Calculated properties

the bands' velocities (r2SCAN, with PBEsol's spin-orbit correction) gives tetragonal AuAg6Li in No. 123 (spin-orbit: if heavy) a plasma energy ħω_p (r2SCAN) of 7.64 eV. the bands' velocities (r2SCAN, with PBEsol's spin-orbit correction) gives AuTi2N MAX phase a plasma energy ħω_p (r2SCAN) of 2.91 eV. r²SCAN gives Mg5Rh6Tl in Immm a plasma energy ħω_p (r2SCAN) of 5.84 eV, a r2SCAN square-wire resistivity ρ (w = 8 nm, T = 300 K) of 16.8 uOhm cm, a ρph(77 K) from Ziman's formula with r2SCAN of 1.16 uOhm cm, a Drude mean free time of electrons at room temperature from the r2SCAN functional of 21.9 fs, a temperature coefficient of the phonon-limited resistivity at room temperature of 0.356 % per K and a maximum-to-minimum directional resistivity ratio from the r²SCAN functional of 1.07. the bands' velocities (r2SCAN, with PBEsol's spin-orbit correction) predicts that trigonal ScHf3B2BiS in No. 156 (spin-orbit: if heavy) has a plasma energy ħω_p (r2SCAN) of 3.03 eV. r²SCAN predicts that orthorhombic Zn6Au5Tb3 in No. 71 has a plasma energy ħω_p (r2SCAN) of 4.37 eV, a r2SCAN square-wire resistivity ρ (w = 8 nm, T = 300 K) of 30.0 uOhm cm, a ρph(77 K) from Ziman's formula with r2SCAN of 7.68 uOhm cm, a Drude mean free time of electrons at room temperature from the r2SCAN functional of 7.3 fs, a phonon-limited temperature coefficient of resistivity α (r2SCAN, 300 K) of 0.342 % per K and a resistivity anisotropy ρ_max/ρ_min of 2.65. the bands' velocities (r2SCAN, with PBEsol's spin-orbit correction) predicts that AcMgAl3 in I-4m2 (spin-orbit: if heavy) has a plasma energy ħω_p (r2SCAN) of 3.22 eV. the bands' velocities (r2SCAN, with PBEsol's spin-orbit correction) predicts that B2 OsTi (spin-orbit: if heavy) has a plasma energy ħω_p (r2SCAN) of 3.89 eV. the bands' velocities (r2SCAN, with PBEsol's spin-orbit correction) gives orthorhombic ScTh2H6 in No. 71 (spin-orbit: if heavy) a plasma energy ħω_p (r2SCAN) of 3.30 eV. r²SCAN gives hexagonal BeZr2BN in No. 194 a plasma energy ħω_p (r2SCAN) of 3.35 eV, a r2SCAN square-wire resistivity ρ (w = 8 nm, T = 300 K) of 37.7 uOhm cm, a phonon-limited electrical resistivity at 77 K from the Ziman formula of 0.94 uOhm cm, a Drude mean free time of electrons at room temperature from the r2SCAN functional of 27.6 fs, a phonon-limited temperature coefficient of resistivity α (r2SCAN, 300 K) of 0.473 % per K and a maximum-to-minimum directional resistivity ratio from the r²SCAN functional of 1.39. the bands' velocities (r2SCAN, with PBEsol's spin-orbit correction) gives tetragonal La2AsTe in No. 123 (spin-orbit: if heavy) a plasma energy ħω_p (r2SCAN) of 3.97 eV. the bands' velocities (r2SCAN, with PBEsol's spin-orbit correction) predicts that monoclinic Sc5SbTe5 in No. 12 has a plasma energy ħω_p (r2SCAN) of 3.04 eV. the bands' velocities (r2SCAN, with PBEsol's spin-orbit correction) gives hcp Hf in No. 194 a plasma energy ħω_p (r2SCAN) of 4.10 eV. the bands' velocities (r2SCAN, with PBEsol's spin-orbit correction) predicts that mitrofanovite Pt3Te4 has a plasma energy ħω_p (r2SCAN) of 3.77 eV. r²SCAN predicts that tetragonal Ca in No. 139 has a plasma energy ħω_p (r2SCAN) of 4.88 eV, a r2SCAN square-wire resistivity ρ (w = 8 nm, T = 300 K) of 26.6 uOhm cm, a ρph(77 K) from Ziman's formula with r2SCAN of 1.96 uOhm cm, a Drude mean free time of electrons at room temperature from the r2SCAN functional of 22.6 fs, a phonon-limited temperature coefficient of resistivity α (r2SCAN, 300 K) of 0.343 % per K and a maximum-to-minimum directional resistivity ratio from the r²SCAN functional of 1.02. r²SCAN gives tetragonal PtPd2TbB in No. 99 a plasma energy ħω_p (r2SCAN) of 4.22 eV, a r2SCAN square-wire resistivity ρ (w = 8 nm, T = 300 K) of 32.6 uOhm cm, a ρph(77 K) from Ziman's formula with r2SCAN of 2.05 uOhm cm, an electron momentum relaxation time at room temperature (Drude model) of 23.7 fs, a phonon-limited temperature coefficient of resistivity α (r2SCAN, 300 K) of 0.377 % per K and a maximum-to-minimum directional resistivity ratio from the r²SCAN functional of 1.51. r²SCAN gives hexagonal K in No. 194 a plasma energy ħω_p (r2SCAN) of 4.24 eV, a r2SCAN square-wire resistivity ρ (w = 8 nm, T = 300 K) of 29.4 uOhm cm, a ρph(77 K) from Ziman's formula with r2SCAN of 0.78 uOhm cm, a Drude mean free time of electrons at room temperature from the r2SCAN functional of 79.5 fs, a phonon-limited temperature coefficient of resistivity α (r2SCAN, 300 K) of 0.339 % per K and a maximum-to-minimum directional resistivity ratio from the r²SCAN functional of 1.03. In experiments on K (bcc, Im-3m), the plasma energy is 3.72 eV (optical). r²SCAN predicts that orthorhombic Ti4GeN2 in No. 63 has a plasma energy ħω_p (r2SCAN) of 2.93 eV, a r2SCAN square-wire resistivity ρ (w = 8 nm, T = 300 K) of 37.5 uOhm cm, a ρph(77 K) from Ziman's formula with r2SCAN of 3.46 uOhm cm, a Drude mean free time of electrons at room temperature from the r2SCAN functional of 13.1 fs, a temperature coefficient of the phonon-limited resistivity at room temperature of 0.431 % per K and a maximum-to-minimum directional resistivity ratio from the r²SCAN functional of 2.95. the bands' velocities (r2SCAN, with PBEsol's spin-orbit correction) gives hexagonal ordered Hf0.5Zr0.5B2 in No. 191 (spin-orbit: if heavy) a plasma energy ħω_p (r2SCAN) of 4.52 eV. r²SCAN predicts that tetragonal RuNb2B2 in No. 128 has a plasma energy ħω_p (r2SCAN) of 3.12 eV, a r2SCAN square-wire resistivity ρ (w = 8 nm, T = 300 K) of 84.8 uOhm cm, a ρph(77 K) from Ziman's formula with r2SCAN of 7.30 uOhm cm, a Drude mean free time of electrons at room temperature from the r2SCAN functional of 7.6 fs, a phonon-limited temperature coefficient of resistivity α (r2SCAN, 300 K) of 0.399 % per K and a maximum-to-minimum directional resistivity ratio from the r²SCAN functional of 1.02. r²SCAN gives rhombohedral Zr2Mg in No. 166 a plasma energy ħω_p (r2SCAN) of 3.45 eV, a r2SCAN square-wire resistivity ρ (w = 8 nm, T = 300 K) of 56.6 uOhm cm, a ρph(77 K) from Ziman's formula with r2SCAN of 11.26 uOhm cm, a Drude mean free time of electrons at room temperature from the r2SCAN functional of 7.1 fs, a phonon-limited temperature coefficient of resistivity α (r2SCAN, 300 K) of 0.348 % per K and a resistivity anisotropy ρ_max/ρ_min of 5.23. r²SCAN gives PrH2 in Fm-3m a plasma energy ħω_p (r2SCAN) of 4.25 eV, a r2SCAN square-wire resistivity ρ (w = 8 nm, T = 300 K) of 35.2 uOhm cm, a ρph(77 K) from Ziman's formula with r2SCAN of 3.82 uOhm cm, a Drude mean free time of electrons at room temperature from the r2SCAN functional of 12.3 fs, a phonon-limited temperature coefficient of resistivity α (r2SCAN, 300 K) of 0.389 % per K and a maximum-to-minimum directional resistivity ratio from the r²SCAN functional of 1.00. the bands' velocities (r2SCAN, with PBEsol's spin-orbit correction) predicts that tetragonal Th2LuH6 in No. 139 (spin-orbit: if heavy) has a plasma energy ħω_p (r2SCAN) of 3.33 eV. the bands' velocities (r2SCAN, with PBEsol's spin-orbit correction) predicts that tetragonal Au3Ag2Pd3 in No. 119 (spin-orbit: if heavy) has a plasma energy ħω_p (r2SCAN) of 4.86 eV. the bands' velocities (r2SCAN, with PBEsol's spin-orbit correction) gives tetragonal Au4Ag3Pd5 in No. 115 (spin-orbit: if heavy) a plasma energy ħω_p (r2SCAN) of 4.02 eV.